Computed values

Crystal  Case  Functional  Remark  Result
reaction Ir(C2H4)2(acac)* → Ir(C2H4)(acac)* + C2H4* on Ir(111) precovered with 15.5 Zn per nm²  1.61 nm² cell, acac: acetylacetonate  harmonic transition-state theory on rev-vdW-DF2  this method missed its lab check on clean surfaces' barriers; may be too fast, as any rise to the separated fragments isn't counted  log10(k<sub>1</sub>/s⁻¹), forward step, T = 200 °C 5.5; log10(k<sub>1</sub>/s⁻¹), forward step, T = 300 °C 7.1; log10(k<sub>1</sub>/s⁻¹), forward step, T = 400 °C 8.2; log₁₀ of the surface reaction probability per collision from the gas phase at 300 °C -4.3
reaction NiCp(NO)* → Ni(Cp)* + NO* on Al/Ni-terminated NiAl(110) precovered with 4.3 C2H5 per nm²  in-plane cell area 0.94 nm²  harmonic transition-state theory on r2SCAN+rVV10//rev-vdW-DF2  the same calculation in rev-vdW-DF2 missed its lab check on clean surfaces' barriers; the layer rearranges into a higher form than its reference, and a lower one may exist; the barrier may be too high, as the path starts above the reactants' lowest state; may be too fast, as any rise to the separated fragments isn't counted  log10(k<sub>1</sub>/s⁻¹), forward step, T = 200 °C 3.5; log10(k<sub>1</sub>/s⁻¹), forward step, T = 300 °C 5.2; log10(k<sub>1</sub>/s⁻¹), forward step, T = 400 °C 6.4
bond-breaking step that turns adsorbed CH<sub>2</sub>N into adsorbed HCN plus hydrogen adatom on Si/Ti-terminated Ti<sub>5</sub>Si<sub>3</sub>(0001)  -  harmonic transition-state theory on RPBE//rev-vdW-DF2  the program warned about an electronic state  log10(k<sub>1</sub>/s⁻¹), forward step, T = 200 °C 7.6; log10(k<sub>1</sub>/s⁻¹), forward step, T = 300 °C 8.5; log10(k<sub>1</sub>/s⁻¹), forward step, T = 400 °C 9.2; base-10 logarithm of the per-site reverse rate constant in s⁻¹ at 300 °C and unit coverages -4.4
decomposition of adsorbed CH<sub>3</sub>C(C)(CH<sub>2</sub>)NH<sub>2</sub> to adsorbed CH<sub>3</sub>C(CH<sub>2</sub>)NH<sub>2</sub> and adsorbed atomic carbon on the Pt(111) surface  -  harmonic transition-state theory on optB88-vdW//rev-vdW-DF2  the same calculation in rev-vdW-DF2 missed its lab check on barriers  log10(k<sub>1</sub>/s⁻¹), forward step, T = 200 °C 8.6; log10(k<sub>1</sub>/s⁻¹), forward step, T = 300 °C 9.6; log10(k<sub>1</sub>/s⁻¹), forward step, T = 400 °C 10.3; base-10 logarithm of the per-site reverse rate constant in s⁻¹ at 300 °C and unit coverages 5.2
the reaction Al(CH3CH(CH2)CH3)(Cp)* → Al(Cp)* + CH3CH(CH2)CH3* on Al-terminated γ-TiAl(110)  -  harmonic transition-state theory on RPBE//rev-vdW-DF2  no saddle, as the path falls straight to the products  log10(k<sub>1</sub>/s⁻¹), forward step, T = 200 °C 11.2; log10(k<sub>1</sub>/s⁻¹), forward step, T = 300 °C 11.4; log10(k<sub>1</sub>/s⁻¹), forward step, T = 400 °C 11.5; base-10 logarithm of the per-site reverse rate constant in s⁻¹ at 300 °C and unit coverages 7.6
reaction Ru(cymene)(tmm)* → Ru(tmm)* + cymene* on Ru(0001) precovered with 7.5 NH per nm²  1.59 nm² cell, cymene: p-cymene, tmm: trimethylenemethane  harmonic transition-state theory on optB88-vdW//rev-vdW-DF2  the same calculation in rev-vdW-DF2 missed its lab check on clean surfaces' barriers; the layer has a lower arrangement that the search missed; the path may rise further; only an estimate, as no saddle converged; may be too fast, as any rise to the separated fragments isn't counted  log10(k<sub>1</sub>/s⁻¹), forward step, T = 200 °C 4.8; log10(k<sub>1</sub>/s⁻¹), forward step, T = 300 °C 6.1; log10(k<sub>1</sub>/s⁻¹), forward step, T = 400 °C 7.1; log10 of the reactive sticking probability at 300 °C, assuming no blocking by the layer -1.9
reaction AlCpI2* → AlI2* + (Cp)* on Al/Ir-terminated IrAl(110)  -  harmonic transition-state theory on optB88-vdW//rev-vdW-DF2  the same calculation in rev-vdW-DF2 missed its lab check on barriers; an adsorbate's ring lies on the surface, and has nearly left its metal; further bonds break past the saddle  log10(k<sub>1</sub>/s⁻¹), forward step, T = 200 °C 6.2; log10(k<sub>1</sub>/s⁻¹), forward step, T = 300 °C 7.5; log10(k<sub>1</sub>/s⁻¹), forward step, T = 400 °C 8.4
H transfer to the surface (SiH<sub>2</sub>I<sub>2</sub>* → SiHI<sub>2</sub>* + H*) on the Si-terminated (112) slab of tetragonal MoSi<sub>2</sub> with a preadsorbed Cl layer of 8.1 atoms nm⁻²  in-plane cell area 1.24 nm²  harmonic transition-state theory on r2SCAN+rVV10//rev-vdW-DF2  the same calculation in rev-vdW-DF2 missed its lab check on clean surfaces' barriers; the surface itself rearranges; the layer has a lower arrangement that the search missed; the layer rearranges into a higher form than its reference, and a lower one may exist; may include a further rebuilding of the surface  log10(k<sub>1</sub>/s⁻¹), forward step, T = 200 °C -12.7; log10(k<sub>1</sub>/s⁻¹), forward step, T = 300 °C -8.4; log10(k<sub>1</sub>/s⁻¹), forward step, T = 400 °C -5.3
reaction Rh(CH2CHCHCH2)(Cp)* → Rh(CH2CHCCH2)(Cp)* + H* on Rh(211) precovered with 1.7 (Cp) per nm²  in-plane cell area 1.78 nm²  harmonic transition-state theory on r2SCAN+rVV10//rev-vdW-DF2  the same calculation in rev-vdW-DF2 missed its lab check on clean surfaces' barriers; the layer rearranges into a higher form than its reference, and a lower one may exist; the search may have missed a lower arrangement of the layer; the slab's lower magnetic state isn't used; may be too fast, as any rise to the separated fragments isn't counted  log10(k<sub>1</sub>/s⁻¹), forward step, T = 200 °C 7.4; log10(k<sub>1</sub>/s⁻¹), forward step, T = 300 °C 8.2; log10(k<sub>1</sub>/s⁻¹), forward step, T = 400 °C 8.9; log10 of the reactive sticking probability at 300 °C, assuming no blocking by the layer 0.0
SiHCl<sub>3</sub>* → SiCl<sub>3</sub>* + H* on Si-terminated C54-TiSi<sub>2</sub>(111) with 13.2 F/nm² preadsorbed  in-plane cell area 1.36 nm²  harmonic transition-state theory on rev-vdW-DF2  this method missed its lab check on clean surfaces' barriers; the surface itself rearranges; the layer rearranges into a lower form than its reference; the barrier may be too high, as the path starts above the reactants' lowest state; counts from the reactant's rearranged layer; the top may be too high, as its layer is in a higher form than the reactant's; the search may have missed a lower arrangement of the layer; may include a further rebuilding of the surface; the layer is metastable; may be too fast, as any rise to the separated fragments isn't counted  log10(k<sub>1</sub>/s⁻¹), forward step, T = 200 °C -10.1; log10(k<sub>1</sub>/s⁻¹), forward step, T = 300 °C -6.2; log10(k<sub>1</sub>/s⁻¹), forward step, T = 400 °C -3.4
the reaction Zr(MeCp)* → Zr* + (MeCp)* on Al-terminated D023-ZrAl3(110)  -  harmonic transition-state theory on rev-vdW-DF2  this method missed its lab check on barriers  log10(k<sub>1</sub>/s⁻¹), forward step, T = 200 °C -11.9; log10(k<sub>1</sub>/s⁻¹), forward step, T = 300 °C -7.7; log10(k<sub>1</sub>/s⁻¹), forward step, T = 400 °C -4.8; base-10 logarithm of the per-site reverse rate constant in s⁻¹ at 300 °C and unit coverages 8.9
the reaction Ru(EtCp)2* → Ru(cyclo[C(CHCH3)CHCHCHCH])(EtCp)* + H* on Al-terminated RuAl(100) precovered with 14.9 Al per nm²  1.61 nm² cell  harmonic transition-state theory on rev-vdW-DF2  this method missed its lab check on clean surfaces' barriers; the barrier may be too high, as the path starts above the reactants' lowest state; the layer is metastable; only an estimate, as no saddle converged; may be too fast, as any rise to the separated fragments isn't counted  log10(k<sub>1</sub>/s⁻¹), forward step, T = 200 °C -6.1; log10(k<sub>1</sub>/s⁻¹), forward step, T = 300 °C -2.8; log10(k<sub>1</sub>/s⁻¹), forward step, T = 400 °C -0.5; log₁₀ of the surface reaction probability per collision from the gas phase at 300 °C -12.1
TaBr<sub>5</sub>(ads) → TaBr<sub>4</sub>(ads) + Br(ads) on TaSi<sub>2</sub>(10-12) (Si termination, I precoverage 6.5 nm⁻²)  in-plane cell area 1.53 nm²  harmonic transition-state theory on rev-vdW-DF2  this method missed its lab check on clean surfaces' barriers; the surface itself rearranges; an adsorbed state may be short-lived; the layer rearranges into a higher form than its reference, and a lower one may exist; the search may have missed a lower arrangement of the layer; only an estimate, as no saddle converged; may be too fast, as any rise to the separated fragments isn't counted  log10(k<sub>1</sub>/s⁻¹), forward step, T = 200 °C -3.9; log10(k<sub>1</sub>/s⁻¹), forward step, T = 300 °C -0.9; log10(k<sub>1</sub>/s⁻¹), forward step, T = 400 °C 1.1
dissociation of adsorbed SiH<sub>3</sub>SiH<sub>2</sub> into adsorbed SiH<sub>3</sub> and SiH<sub>2</sub> on Si-terminated Mo<sub>3</sub>Si(110) with 5.9 preadsorbed O atoms per nm²  in-plane cell area 1.35 nm²  harmonic transition-state theory on r2SCAN+rVV10//rev-vdW-DF2  the same calculation in rev-vdW-DF2 missed its lab check on clean surfaces' barriers; the layer rearranges into a higher form than its reference, and a lower one may exist; an adsorbate has partly split  log10(k<sub>1</sub>/s⁻¹), forward step, T = 200 °C 8.8; log10(k<sub>1</sub>/s⁻¹), forward step, T = 300 °C 9.5; log10(k<sub>1</sub>/s⁻¹), forward step, T = 400 °C 10.0
the reaction Cu(CH3CH(CH2)CH3)* → Cu(CH3C(CH2)CH3)* + H* on Al/Cu-terminated η2-CuAl(001) (axes b < c < a)  -  harmonic transition-state theory on rev-vdW-DF2  this method missed its lab check on barriers; the barrier may be too low, as DFT didn't follow the whole path  log10(k<sub>1</sub>/s⁻¹), forward step, T = 200 °C 5.6; log10(k<sub>1</sub>/s⁻¹), forward step, T = 300 °C 7.0; log10(k<sub>1</sub>/s⁻¹), forward step, T = 400 °C 7.9; base-10 logarithm of the per-site reverse rate constant in s⁻¹ at 300 °C and unit coverages 8.8
the reaction Hf(N(CH3)2)3(NH2)(Cp)* → Hf(HN(CH3)2)(N(CH3)2)2Cp(NH)* on Hf/N-terminated HfN(100)  -  harmonic transition-state theory on r2SCAN+rVV10//rev-vdW-DF2  the same calculation in rev-vdW-DF2 missed its lab check on barriers; a much lower path may exist  log10(k<sub>1</sub>/s⁻¹), forward step, T = 200 °C -6.6; log10(k<sub>1</sub>/s⁻¹), forward step, T = 300 °C -3.0; log10(k<sub>1</sub>/s⁻¹), forward step, T = 400 °C -0.5; log10 k<sub>b</sub>(300 °C) in s⁻¹, backward reaction -3.0
Ni(tmeda)Cl<sub>2</sub>* + AlH<sub>3</sub>* → Ni(tmeda)Cl* + AlH<sub>3</sub>Cl* on Al-terminated Ni<sub>2</sub>Al<sub>3</sub>(10-11)  tmeda: tetramethylethylenediamine  harmonic transition-state theory on optB88-vdW//rev-vdW-DF2  the same calculation in rev-vdW-DF2 missed its lab check on barriers; an earlier saddle may be higher  common logarithm of the rate constant of the forward reaction in s⁻¹ per site, at 200 °C and unit coverages 6.5; common logarithm of the rate constant of the forward reaction in s⁻¹ per site, at 300 °C and unit coverages 7.6; common logarithm of the rate constant of the forward reaction in s⁻¹ per site, at 400 °C and unit coverages 8.4; base-10 logarithm of the per-site reverse rate constant in s⁻¹ at 300 °C and unit coverages 4.4
dissociation CH<sub>3</sub>OH* → CH<sub>3</sub>O* + H* on the Mo(110) surface precovered with 1.1 toluene molecules per nm²  in-plane cell area 1.75 nm²  harmonic transition-state theory on r2SCAN+rVV10//rev-vdW-DF2  the same calculation in rev-vdW-DF2 missed its lab check on clean surfaces' barriers  log10(k<sub>1</sub>/s⁻¹), forward step, T = 200 °C 11.7; log10(k<sub>1</sub>/s⁻¹), forward step, T = 300 °C 11.8; log10(k<sub>1</sub>/s⁻¹), forward step, T = 400 °C 12.0; base-10 logarithm of the per-site reverse rate constant in s⁻¹ at 300 °C and unit coverages -3.5
reaction acac* → CH3C(O)CHC(CH2)O* + H* on Al/Cu-terminated θ-CuAl2(101)  acac: acetylacetonate  harmonic transition-state theory on r2SCAN+rVV10//rev-vdW-DF2  the same calculation in rev-vdW-DF2 missed its lab check on barriers  log10(k<sub>1</sub>/s⁻¹), forward step, T = 200 °C 2.6; log10(k<sub>1</sub>/s⁻¹), forward step, T = 300 °C 4.2; log10(k<sub>1</sub>/s⁻¹), forward step, T = 400 °C 5.4; base-10 logarithm of the per-site reverse rate constant in s⁻¹ at 300 °C and unit coverages 4.9
SiH<sub>2</sub>I<sub>2</sub>* → SiHI<sub>2</sub>* + H* step on Si-terminated t-WSi<sub>2</sub>(112) at a CH precoverage of 6.4 nm⁻²  in-plane cell area 1.24 nm²  harmonic transition-state theory on r2SCAN+rVV10//rev-vdW-DF2  the same calculation in rev-vdW-DF2 missed its lab check on clean surfaces' barriers; the surface itself rearranges; the layer rearranges into a higher form than its reference, and a lower one may exist; the saddle is mainly another motion than the bond's breaking  log10(k<sub>1</sub>/s⁻¹), forward step, T = 200 °C 5.2; log10(k<sub>1</sub>/s⁻¹), forward step, T = 300 °C 6.4; log10(k<sub>1</sub>/s⁻¹), forward step, T = 400 °C 7.2; base-10 logarithm of the per-site reverse rate constant in s⁻¹ at 300 °C and unit coverages -0.8
H loss from adsorbed SiH<sub>3</sub>N(CH<sub>3</sub>)<sub>2</sub> to give SiH<sub>2</sub>N(CH<sub>3</sub>)<sub>2</sub>* and H* on the Co/Si termination of CoSi(100) after preadsorption of 3.4 CH<sub>2</sub>CHCH<sub>2</sub>/nm²  in-plane cell area 1.17 nm²  harmonic transition-state theory on optB88-vdW//rev-vdW-DF2  the same calculation in rev-vdW-DF2 missed its lab check on clean surfaces' barriers; an adsorbed state may be short-lived; it may split as it lands; the barrier may be too high, as the path starts above the reactants' lowest state; the layer rearranges into a higher form than its reference, and a lower one may exist; may be too fast, as any rise to the separated fragments isn't counted  log10(k<sub>1</sub>/s⁻¹), forward step, T = 200 °C 8.1; log10(k<sub>1</sub>/s⁻¹), forward step, T = 300 °C 8.9; log10(k<sub>1</sub>/s⁻¹), forward step, T = 400 °C 9.4
Si<sub>2</sub>H<sub>6</sub>* → SiH<sub>3</sub>SiH<sub>2</sub>* + H* on Si-terminated CoSi<sub>2</sub>(111) with 2.7 Cp nm⁻² preadsorbed  in-plane cell area 1.49 nm²  harmonic transition-state theory on RPBE//rev-vdW-DF2  the barrier may be far too high, as the path may not begin at the reactant's lowest pose; the layer rearranges into a higher form than its reference, and a lower one may exist; the search may have missed a lower arrangement of the layer; DFT didn't follow the whole path; the reactant is unbound in this method, so this means little  log10(k<sub>1</sub>/s⁻¹), forward step, T = 200 °C 5.0; log10(k<sub>1</sub>/s⁻¹), forward step, T = 300 °C 6.2; log10(k<sub>1</sub>/s⁻¹), forward step, T = 400 °C 7.0
reaction ScCp2* → Sc(cyclo[CCHCHCHCH])(Cp)* + H* on Sc/Si-terminated ScSi(010) (axes c < a < b)  -  harmonic transition-state theory on RPBE//rev-vdW-DF2  -  log10(k<sub>1</sub>/s⁻¹), forward step, T = 200 °C 6.4; log10(k<sub>1</sub>/s⁻¹), forward step, T = 300 °C 7.6; log10(k<sub>1</sub>/s⁻¹), forward step, T = 400 °C 8.5; base-10 logarithm of the per-site reverse rate constant in s⁻¹ at 300 °C and unit coverages 5.0
dissociation SiH<sub>3</sub>Cl* → SiH<sub>2</sub>Cl* + H* on the mixed Ru/Si-terminated RuSi(110) surface (CsCl structure) precovered with 3.1 PF<sub>3</sub> per nm²  in-plane cell area 0.97 nm²  harmonic transition-state theory on r2SCAN+rVV10//rev-vdW-DF2  the same calculation in rev-vdW-DF2 missed its lab check on clean surfaces' barriers; it may split as it lands  log10(k<sub>1</sub>/s⁻¹), forward step, T = 200 °C 11.0; log10(k<sub>1</sub>/s⁻¹), forward step, T = 300 °C 11.4; log10(k<sub>1</sub>/s⁻¹), forward step, T = 400 °C 11.7
elementary step *SiH<sub>3</sub>N(C(CH<sub>3</sub>)(NCH(CH<sub>3</sub>)<sub>2</sub>))(CH(CH<sub>3</sub>)<sub>2</sub>) → *iPr-amd + *SiH<sub>3</sub> on δ-Ni<sub>2</sub>Si(100) (Ni-terminated, axes b < a < c)  iPr-amd: N,N'-diisopropylacetamidinate  harmonic transition-state theory on RPBE//rev-vdW-DF2  a lower, chelated state may have been missed; it probably has a faster way to split  log10(k<sub>1</sub>/s⁻¹), forward step, T = 200 °C -0.4; log10(k<sub>1</sub>/s⁻¹), forward step, T = 300 °C 1.8; log10(k<sub>1</sub>/s⁻¹), forward step, T = 400 °C 3.4
W(CO)<sub>4</sub>* → W(CO)<sub>3</sub>* + CO* on W(110)  -  harmonic transition-state theory on RPBE//rev-vdW-DF2  a ligand is bound by another atom than usual  log10(k<sub>1</sub>/s⁻¹), forward step, T = 200 °C 7.6; log10(k<sub>1</sub>/s⁻¹), forward step, T = 300 °C 8.7; log10(k<sub>1</sub>/s⁻¹), forward step, T = 400 °C 9.6
reaction Ni(CH2CHCH2)(Cp)* → Ni(CH2CHCH)(Cp)* + H* on Si-terminated NiSi2(111) precovered with 7.8 Cl per nm²  in-plane cell area 1.15 nm²  harmonic transition-state theory on RPBE//rev-vdW-DF2  the surface itself rearranges; the layer rearranges into a higher form than its reference, and a lower one may exist; may be too fast, as any rise to the separated fragments isn't counted  log10(k<sub>1</sub>/s⁻¹), forward step, T = 200 °C -21.8; log10(k<sub>1</sub>/s⁻¹), forward step, T = 300 °C -15.9; log10(k<sub>1</sub>/s⁻¹), forward step, T = 400 °C -11.7; log10 of the reactive sticking probability at 300 °C, assuming no blocking by the layer -33.2
splitting of Co(CO)(NO)* into Co(CO)* + NO* on the mixed aluminum/cobalt-terminated CoAl(110) surface  -  harmonic transition-state theory on optB88-vdW//rev-vdW-DF2  the same calculation in rev-vdW-DF2 missed its lab check on barriers; a ligand is bound by another atom than usual; the saddle has no imaginary mode on a rigid slab  log10(k<sub>1</sub>/s⁻¹), forward step, T = 200 °C 7.5; log10(k<sub>1</sub>/s⁻¹), forward step, T = 300 °C 8.4; log10(k<sub>1</sub>/s⁻¹), forward step, T = 400 °C 9.1
reaction Si3H8* → SiH3SiH2* + SiH3* on Si-terminated PtSi(011) (axes b < a < c) precovered with 5.1 F per nm²  in-plane cell area 1.58 nm²  harmonic transition-state theory on r2SCAN+rVV10//rev-vdW-DF2  the same calculation in rev-vdW-DF2 missed its lab check on clean surfaces' barriers; it may split as it lands; the barrier may be too high, as the path starts above the reactants' lowest state; the surface itself rearranges; the layer rearranges into a higher form than its reference, and a lower one may exist  log10(k<sub>1</sub>/s⁻¹), forward step, T = 200 °C -26.7; log10(k<sub>1</sub>/s⁻¹), forward step, T = 300 °C -19.7; log10(k<sub>1</sub>/s⁻¹), forward step, T = 400 °C -14.8